{"formula": "CuInSe3Sr", "sg": "P2_1/m", "xc": "DFT-PBEsol", "elastic Debye temperature [K]": 240.2}
{"formula": "Cu2MnZn6(010) slab", "sg": "C2/m", "case": "5.7 Å thick layer", "xc": "PBEsol+DMFT", "remark": "not the ground state", "largest lasting moment of a d shell in the paramagnet [μB]": 3.557, "largest instantaneous moment of a d shell [μB]": 3.656}
{"formula": "Ge4Ir2Pt(001) slab", "sg": "C2/m", "case": "16.9 Å thick layer", "xc": "SOGGA", "work function [eV]": 4.7}
{"formula": "hexagonal YGaO3", "sg": "P63cm", "case": "Cd substituting for Ga, 1 in 6", "xc": "rVV10", "net spin moment of the cell [μB]": 1.001, "largest spin moment on one atom [μB]": 0.147}
{"formula": "Al3Pt2(11-20) slab", "sg": "P-3m1", "case": "6.3 Å thick layer", "xc": "DFT-r2SCAN", "remark": "doubtful", "density of states within about 0.2 eV of the Fermi level [states/eV per atom]": 0.293}
{"formula": "D022 InPd3", "case": "Au-for-Pd substitution (site 1 of 2), substituted fraction x = 1/24", "xc": "optPBE-vdW", "remark": "doubtful: it includes the strain energy of another functional's geometry", "substitution energy [eV]": 0.1}
{"formula": "Mn2Pt5Zn", "case": "(100) thin film, ~8 Å thick ({110} of the parent cubic lattice), outermost Mn replaced by V", "xc": "DFT-HSE06", "remark": "doubtful", "work function [eV]": 4.7}
{"formula": "MoTe8Ti2Zr", "sg": "P2/m", "case": "freestanding sheet, 1 monolayer", "xc": "DFT-HSE06", "remark": "not the ground state", "calculated band gap [eV]": 0.0}